First-principles data

[DFT (r2SCAN)] Ti2VB6 (P6/mmm, #191): spectral width of the hyperbolic regime = 0.00 eV, average interband ε₂ between 800 and 2500 nm = 24
[DFT (r2SCAN)] Bi3AlO6 (Cmc21, #36): B = 39.1 GPa
[DFT (r2SCAN)] Nb5Se2S2 (C2/m, #12): elastic modulus c44 = 80.0 GPa, elastic modulus c55 = 39.4 GPa, elastic modulus c66 = 81.0 GPa, elastic modulus c15 = -13.0 GPa, elastic modulus c25 = -1.9 GPa, elastic modulus c35 = 31.1 GPa
[DFT (r2SCAN)] Ca8PdAu5 (I-4, #82) (remark: metallic, and in good metals electrons carry most of the heat): bulk/shear modulus ratio = 3.11, P-wave velocity V_P = 3.14 km s⁻¹, transverse wave speed c_T = 1.49 km s⁻¹, average sound speed v_avg = 1.68 km s⁻¹, Debye temp. = 168 K, glass limit of κ_lat = 0.39 W m-1 K-1